Simulation summary

1. NbTi₃C₂As₂ (P3m1): r²SCAN unscreened intraband plasma energy 3.07 eV, lowest bulk plasmon energy 20.86 eV, solar absorptance α_s (opaque) 47 %, visible transmittance T_vis at a film thickness of 10 nm 26 %, hyperbolic bandwidth 0.00 eV, average interband ε₂ between 800 and 2500 nm 33